Calculated properties

formula & symmetry & system & theory & remark & result \\
\hline
Ba$_{2}$Pt$_{2}$Al (11$\bar{2}$0) surface & #166 & 6.5 Å thin film & r²SCAN+SOC & doubtful: it includes the strain energy of another functional's geometry & surface energy γ 0.6 J/m² \\
LaGaAl$_{3}$ & #107 & V$_{Al}^{0}$ defect (5-fold site), vs. pure elements, 45 atoms/cell & HSE06 & doubtful: it includes the strain energy of another functional's geometry & energy of formation 0.4 eV \\
ordered Cd$_{0.5}$Hg$_{0.5}$S & #122 & V$_{S}^{0}$ defect, 32-site supercell & HSE06 & - & theoretical width of the largest electronic gap close to E$_{F}$ 1.851 eV; theoretical HOMO-LUMO gap 1.851 eV \\
YCu4Al2 & I4/mmm & (101) surface, 11.9 Å film & PBEsol & - & surface energy γ 1.6 J/m² \\
YScIrNi & #216 & Ir$_{Y}^{0}$ defect, vs. pure elements, 32 atoms/cell & r²SCAN & - & energy of formation 1.9 eV \\
La2NiZnO6 & C2/m & neutral La vacancy, 40-atom cell & LDA & - & theoretical HOMO-LUMO gap 0.000 eV \\
cubic WRb$_{2}$Br$_{6}$ & Fm$\bar{3}$m, cubic & (111) face, d$_{slab}$ = 6.0 Å & r²SCAN+SOC & doubtful: it includes the strain energy of another functional's geometry & surface energy γ 0.1 J/m² \\
ScAuZn & P-62m & - & PBEsol & - & volume per atom 17 Å3/atom \\
ZrIrNiAl & #216 & - & BEEF-vdW & doubtful: it includes the strain energy of another functional's geometry & E$_{form}$ -0.8 eV/atom \\
SrIn8 & I4/mmm & (100) surface, 19.6 Å film & HSE06 & - & theoretical E$_{g}$ 0.0 eV \\
Hf$_{3}$CrAl$_{2}$C$_{2}$ & #156 & - & r²SCAN & - & unit-cell parameter a 3.201 Å; cell parameter along the c axis 13.94 Å \\
PtTe2 & P-3m1 & Ca substituting for Pt, 1 in 18 & MACE-MPA-0 (machine-learned potential) & - & substitution energy E$_{sub}$ -0.7 eV \\
PtTe & P42/mmc & (101) surface, 6.8 Å film & PBEsol & - & D(E) averaged from about 0.2 eV below to about 0.2 eV above E$_{F}$ 0.596 states/eV per atom \\
Sc6Au5Ag & Cmmm & (010) surface, 14.3 Å film & r²SCAN & - & nearest-neighbor distance averaged over all atoms 2.834 Å; vertical distance between the film's topmost and bottommost nuclei 12.19 Å; smallest interatomic separation 2.765 Å \\
Al2PAs & C2 & neutral As-on-Al antisite (next to 1 As and 3 P), 36-atom cell, from the pure elements & LDA & doubtful: it includes the strain energy of another functional's geometry & energy of formation 2.5 eV \\
Zr8Ni3Au & C222 & Pt substituting for Ni (site 1 of 3), 1 in 9 & PBEsol & - & substitution energy E$_{sub}$ -1.4 eV \\
ordered Sr$_{0.75}$Ca$_{0.25}$Zn & #123 & - & PBEsol & - & D(E) averaged from about 0.4 eV below to about 0.4 eV above E$_{F}$ 0.680 states/eV per atom \\
TiNiAl$_{5}$ & #160 & Cd$_{Al}$ defect (site 5 of 5), sublattice concentration 1/20 & PBEsol & - & D(E) averaged from about 0.4 eV below to about 0.4 eV above E$_{F}$ 0.547 states/eV per atom \\
SnGeS2Se2 & Cm & sheet, 1 layer & LDA & doubtful & conduction band minimum below the vacuum level 5.4 eV \\
TiPtS3Se & Cm & neutral Ti vacancy, 36-atom cell & r²SCAN+D3(BJ) & - & average outward displacement of the defect's nearest neighbors -0.390 Å; max. displacement of host atoms 2.155 Å \\
Mg2CdS2Se & Cmc21 & - & HSE06 & - & strong-absorption edge at α = 10 × 10⁴ cm⁻¹ 4.554 eV; reflectivity at 589 nm 13.44 %; refractive index at a wavelength of 589 nm 2.158; imaginary part of the refractive index at 589 nm 0.000; refractive index at a wavelength of 193 nm 2.503; imaginary part of the refractive index at 193 nm 1.356 \\
Y$_{3}$Co$_{2}$ & - & film, in (0001) orientation,, ~12 Å thick & vdW-DF-cx+U+SOC & - & work function 2.6 eV \\
Li4CdN2 & C2/m & - & PBEsol & - & median of the energy distribution of optical transitions 3.589 eV \\
monoclinic BaBiO3 & C2/m & Ti substituting for Bi (site 2 of 2), 1 in 6 & PBEsol & - & substitution energy E$_{sub}$ -5.8 eV \\
ScV$_{2}$B$_{6}$ & #191 & - & HSE06 & - & D(E) averaged from about 0.4 eV below to about 0.4 eV above E$_{F}$ 0.251 states/eV per atom \\
ordered Hf$_{0.5}$Ti$_{0.5}$S$_{2}$ & #12 & freestanding sheet, 1-layer & r²SCAN+D3(BJ) & - & theoretical E$_{g}$ 0.7 eV \\
tetragonal double perovskite strontium zinc tungstate & - & - & LDA & - & theoretical direct band gap 3.233 eV \\
LaCu$_{4}$Al$_{8}$ & #12 & - & LDA & - & D(E) averaged from about 0.4 eV below to about 0.4 eV above E$_{F}$ 0.305 states/eV per atom \\
Li$_{2}$Ta$_{3}$N$_{5}$ (100) surface & #12 & 9.7 Å thin film & r²SCAN+D3(BJ) & - & theoretical E$_{g}$ 0.0 eV \\
Cd5Zn2S6Se & R3m & neutral Cd vacancy (site 2 of 5), 42-atom cell, from the pure elements & MACE-MPA-0 (machine-learned potential) & - & energy of formation 3.0 eV \\
Ba$_{5}$Sr$_{2}$ & - & film, in (11$\bar{2}$0) orientation,, film thickness ~10 Å, {110}-oriented with respect to the parent cubic axes, La in place of the outermost Ba & HSE06 & doubtful: this k-mesh is coarse for a metal & work function 2.7 eV \\
Mg$_{6}$W$_{3}$O$_{14}$N & #8 & mid pair & PBEsol & doubtful: two programs disagree under PBEsol & pair interaction energy (negative = attractive) -1.153 eV \\